Calculated properties

At the LDA level, ScInN2 (space group No. 166) shows an effective mass of electrons of 0.69 m0.
At the PBE+D3 level, Mg3CdTe4 (space group No. 215) shows an effective mass of electrons of 0.16 m0.
According to LDA, BN (space group F-43m) (at 6 GPa) has an effective mass of electrons of 0.38 m0.
According to PBEsol, NaLi5S3 (space group Imm2) (remark: doubtful) has an effective mass of electrons of 0.43 m0.
According to AM05+SOC, HfPtSi (space group No. 216) (biaxially strained by +2.4% in the (001) plane) has an effective mass of electrons of 1.25 m0.
According to GLLB-SC, BeCdSSe (space group No. 156) (biaxially strained by -2.25% in the (0001) plane) has an effective mass of electrons of 0.19 m0.
At the LAK level, 2H-aluminum nitride (biaxially strained by -2% in the (0001) plane) shows an effective mass of electrons of 0.33 m0.
At the PBE level, TiSi3C4 (space group No. 115) (biaxially strained by -1% in the (001) plane) (remark: doubtful) shows an effective mass of electrons of 0.83 m0.
According to PBEsol, SnSiO4 (space group I41/amd) has an effective mass of electrons of 0.27 m0.
According to BLYP, CuAu-ordered GaAlAs2 (space group No. 115) has an effective mass of electrons of 0.08 m0.
In the lab, BP (zincblende, F-43m) at ambient pressure shows an electron mass of 0.67 m_e (300 K). At the PBE+D4 level, zinc-blende boron phosphide (P = 4 GPa) shows an effective mass of electrons of 0.30 m0.
According to r2SCAN, AlB2N2P (space group No. 119) (biaxially strained by +1.2% in the (001) plane) has an effective mass of electrons of 0.36 m0.
According to PBEsol, Pb2CdS3 (space group P-3m1) (remark: doubtful) has an effective mass of electrons of 0.26 m0.
According to PBEsol+SOC, AlBAs2 (space group No. 115) (biaxially strained by -1% in the (001) plane) has an effective mass of electrons of 0.42 m0.
According to PBE+SOC, HfNiSi (space group No. 216) has an effective mass of electrons of 0.64 m0.
At the TPSS level, CaCN2 (space group R-3m) shows an effective mass of electrons of 0.62 m0.
According to PBEsol, delafossite CuRhO2 (space group No. 166) has an effective mass of electrons of 0.53 m0.
At the PBE+D3 level, germanium carbide (space group No. 166) (uniaxial strain ∥ [0001]: +2.4%) shows an effective mass of electrons of 0.29 m0.
According to PBEsol, ScAuSi (space group F-43m) has an effective mass of electrons of 0.63 m0.
According to PBEsol, ScAgSe2 (space group No. 164) (biaxially strained by +0.75% in the (0001) plane) has an effective mass of electrons of 0.44 m0.
According to r2SCAN, InAl2PAs2 (space group No. 119) (remark: doubtful) has an effective mass of electrons of 0.16 m0.
According to revTPSS, GaAl2BN4 (space group No. 121) (biaxially strained by +0.8% in the (100) plane) has an effective mass of electrons of 0.39 m0.
According to PBEsol, beryllium telluride (space group No. 216) (uniaxial strain ∥ [111]: -2%) has an effective mass of electrons of 0.33 m0.
According to PBE, ScAlN2 (space group No. 160) (uniaxial strain ∥ [1-100]: +1%) (remark: doubtful) has an effective mass of electrons of 1.69 m0.
According to PBEsol, Mg2ZnO3 (space group No. 139) (under biaxial strain of +2.25% in the (001) plane, other dimensions fixed) has an effective mass of electrons of 0.28 m0.
At the GFN1-xTB (tight binding) level, wurtzite boron arsenide (space group No. 186) shows an effective mass of electrons of 0.51 m0.
According to PBEsol, TiSiC2 (space group No. 156) (remark: doubtful) has an effective mass of electrons of 0.25 m0.
In experiments on AlAs (F-43m), the electron mass is 0.71 m_e (zinc blende, density-of-states). At the PBEsol level, B3 aluminum arsenide shows an effective mass of electrons of 0.31 m0.
According to LDA, CaCd2P2 (space group P-3m1) (on the lattice of CaZn2P2) has an effective mass of electrons of 0.37 m0.
According to PBE, scheelite strontium tungstate has an effective mass of electrons of 2.64 m0.
At the LDA level, LiYTe2 (space group No. 166) shows an effective mass of electrons of 0.35 m0.
According to optB88-vdW, LiScS2 (space group No. 166) has an effective mass of electrons of 0.58 m0.